When beta-Li3TaO4 (C2/c) (at 5 GPa) is calculated with PBEsol, the m$_{e}$* is 1.42 m0. When Na$_{3}$PSe$_{4}$ (Pmn2$_{1}$) is calculated with AM05, the m$_{e}$* is 0.41 m0. When LiCuZnHfS$_{4}$ (P222) (uniaxially strained by -2% along [010]) is calculated with HLE16, the m$_{e}$* is 0.75 m0. When Cd$_{2}$ZnGe$_{2}$O$_{7}$ (P$\bar{4}$2$_{1}$m) is calculated with r2SCAN, the m$_{e}$* is 0.26 m0. When CdI2-type HfS$_{2}$ (uniaxially strained by +1% along [0001]) is calculated with vdW-DF-C09, the m$_{e}$* is 0.51 m0. When BaYLiTe$_{3}$ (Cmcm) is calculated with TASK, the m$_{e}$* is 0.44 m0. We ran r2SCAN on MgHgZnTe$_{3}$ (Imm2) (sheared by +3.6% between the [010] and [001] axes) and found that its m$_{e}$* is 0.10 m0. In experiments on unstrained ZnSiP2 (I-42d), the electron mass is 0.4 m_e (single crystal). We ran HSE06 on chalcopyrite ZnSiP$_{2}$ (+1.6% (001) biaxial strain, out-of-plane dimension fixed) and found that its m$_{e}$* is 0.35 m0. When C$_{2}$H$_{6}$Cl$_{5}$TaTe (Cmc2$_{1}$) (under 3 GPa pressure) is calculated with r2SCAN+D3(BJ) (remark: doubtful), the m$_{e}$* is 3.13 m0. We ran r2SCAN+D3(BJ) on C$_{6}$F$_{4}$I$_{2}$ (P2$_{1}$/c) (+1% (001) biaxial strain) and found that its m$_{e}$* is 0.78 m0. We ran TASK on AgCdPS$_{4}$ (I$\bar{4}$) and found that its m$_{e}$* is 0.36 m0. We ran optB88-vdW on O (Cmme) and found that its m$_{e}$* is 0.56 m0.